{"formula": "Al2AgPd6", "sg": "Fmmm", "xc": "HSE12s", "N(E) within ~0.2 eV of EF [states/eV per atom]": 0.250}
{"formula": "Al3CoNi", "sg": "P3m1", "case": "on the lattice of Al3NiPt", "xc": "DFT-HSE06", "N(E) within ~0.2 eV of EF [states/eV per atom]": 0.423, "G_VRH [GPa]": 67.39, "modulus of elasticity (Hill average) [GPa]": 162.7, "elastic stiffness c11 [GPa]": 176.9, "elastic stiffness c12 [GPa]": 50.97, "elastic stiffness c13 [GPa]": 45.55}
{"formula": "Cs2MnF2I4", "sg": "I4/mmm", "xc": "DFT-PBEsol", "N(E) within ~0.2 eV of EF [states/eV per atom]": 0.168, "spin polarisation in the vicinity of the Fermi level [%]": 28.04, "max. atomic spin moment ms [Bohr magnetons]": 3.039}
{"formula": "Hf7AlN2", "sg": "Fm-3m", "xc": "WC", "N(E) within ~0.2 eV of EF [states/eV per atom]": 0.842}